Simulation summary

At the transition-state theory on r²SCAN+rVV10 level, the reaction C5H14NSi* + H2 → SiMe3(NMe2) + H* at a full inhibitor layer of (dimethylamino)trimethylsilane (bound by SiMe3(NMe2) → SiC5H14N* + ½ H2; 1.9 per nm²) on bare Ru(0001) surface (in-plane cell area 1.57 nm², pressure of the gas 10 Pa) (remark: this method missed its lab check on layers' densities and losses; a barrierless path may exist; includes a rearrangement of the surface; the adsorbed molecule has a nearly broken bond) shows a Arrhenius activation energy of the reaction from the adsorbed state (250 °C) of 0.15 eV, a log10 of the prefactor of the reaction from the adsorbed state in s⁻¹ (250 °C) of 13.0 and a log10 of the rate constant of the reaction from the adsorbed state in s⁻¹ (250 °C) of 11.6.
According to r²SCAN+rVV10, the reaction Zr-O + H2 → Zr-H + H-O of one molecule with one Zr-O bond in amorphous ZrO$_2$ network (one representative bond, d(Zr–O) = 2.13 Å, forming ∠Zr–O–Zr = 110° and 143°, attacked Zr bound to 6 O, leaving O to 3 Zr) (remark: a learned potential made the glass; the attacked bond doesn't fully break) has a calculated gap of the cell at Γ (at the transition state) of 3.53 eV and a calculated gap of the cell at Γ (in the product) of 3.14 eV.
At the ωB97X-D3(BJ) level, the product-side complex in the gas-phase protolytic ligand exchange WF$_6$ + H$_2$O$_2$ → W(OOH)F$_5$ + HF (in the singlet electronic state) shows a H-F distance (bond that the reaction forms) of 0.94 Å and a H-F Mayer bond order (bond that the reaction forms) of 0.91.
According to optB88-vdW//rev-vdW-DF2, the reaction of adsorbed AlCl with adsorbed H to give adsorbed Al and adsorbed HCl on the Al/Co-terminated (110) surface of CoAl (remark: the same calculation in rev-vdW-DF2 missed its lab check; no saddle was found on the path; the top lies below the separated reactants or products) has an energy of the proposed path's top above the separately adsorbed reactants of 2.45 eV.
At the transition-state theory on optB88-vdW//r²SCAN+rVV10 level, the reaction Ge2H6 → GeH3* + GeH3* (opening one of the surface's Si-Ge bonds) on hydrogen-passivated Si$_{0.5}$Ge$_{0.5}$(100)-(2×1) surface with a single H on every dimer atom (in-plane cell area 1.22 nm², pressure of the gas 10 Pa) (remark: r2SCAN+rVV10 missed its lab check on sticking probabilities; a lower path may exist; one random arrangement of the alloy; the product can fall back, so it assumes a further step that takes 1 s; with estimated vibrations) shows a log10 of the net rate per site in s⁻¹, ignoring competing reactions (150 °C) of -25.6, a log10 of the net rate per site in s⁻¹, ignoring competing reactions (250 °C) of -23.1, a log10 of the net rate per site in s⁻¹, ignoring competing reactions (350 °C) of -21.4 and a log10 of the net rate per site in s⁻¹, ignoring competing reactions (450 °C) of -20.2.
According to HSE06 on r²SCAN geometries, an O atom (bonded to 1 In, 1 Ga and 1 Zn at 1.83 to 2.13 Å) in amorphous InGaZnO4 of low density (5.24 g/cm³) (defect-free, quenched sample 3) (remark: such values missed their lab check; a learned potential made the glass) has a quadrupole coupling C_Q of ¹⁷O of 4.92 MHz.
At the ωB97M-V//ωB97X-D3(BJ) level, gaseous GeH(GeH3) (name: (germyl)hydridogermanium) shows a Ge 4p share of the orbital emptied by vertical ionization of 72 %, a Ge 4s share of the orbital emptied by vertical ionization of 14 %, a H 1s share of the orbital emptied by vertical ionization of 10 %, a share of the orbital emptied by vertical ionization that lies outside the free atoms' occupied shells of 4 % and a root-mean-square radius of the orbital emptied by vertical ionization of 2.0 Å.
According to r²SCAN+rVV10, an intact In–O bond close to the interface between amorphous SiO$_2$ and the amorphous InGaZnO$_4$ beneath it (model 2) (0.2 Å into the amorphous SiO2 from interface 2, total charge 0, reaction: In-O + H2O → In-OH + H-O) (remark: one path at one site in one model; the bonds that change differ from those named; not checked against measurements) has an energy of the transition state relative to the neutral site alone and H2O in the gas of 0.57 eV and an energy of the final state relative to the neutral site alone and H2O in the gas of 0.02 eV.
According to rev-vdW-DF2 on r²SCAN+rVV10 geometries, one Ne atom in Si$_{22}$C$_{22}$O$_{33}$H$_{66}$ model of organosilicate glass (SiCOH) with a methyl-to-silicon ratio of 1 (in the limiting constriction of one cell, whose centre lies 1.87 Å from the nearest atom of the undistorted network, shortest contact 2.29 Å for Ne···H) (remark: not checked against measurements; the glass is a bond-switching model; the gas only turns or shifts at the saddle) has a barrier to permeation (highest point of the easiest path through the glass, relative to the free gas) of 0.09 eV and a barrier to diffusion (highest point of the easiest path through the glass, relative to the lowest site) of 0.20 eV.
According to ωB97M-V//ωB97X-D3(BJ), gaseous Si(NEt2)(OMe)2 (name: (diethylamido)dimethoxosilicon) has a root-mean-square radius of the orbital emptied by vertical ionization of 1.8 Å.
According to rev-vdW-DF2, SiH$_2$Cl$_2$/NiSi(111) (Ni/Si termination, Cp precoverage 1.9 nm⁻²) (slab cell with a surface area of 1.54 nm²) (remark: an adsorbed state may be short-lived) has a net Bader charge on the adsorbate of -0.05 e, a work function change on adsorption of -0.04 eV and a highest harmonic wavenumber of the adsorbate of 2207 cm-1.
At the r²SCAN+rVV10 level, tetragonal ZrO$_2$:Y,Ta (P42/nmc, 6.25% Y and 6.25% Ta relative to all cations) (coherent with the (001) plane of the polar phase at -2% biaxial strain, in its own most stable orientation, one SQS supercell (Zr$_{28}$Y$_2$Ta$_2$O$_{64}$)) shows an effective coordination number of Y of 7.8, a mean bond length of Y of 2.304 Å, an effective coordination number of Zr of 6.7, a mean bond length of Zr of 2.148 Å, an effective coordination number of Ta of 4.6 and a mean bond length of Ta of 1.941 Å.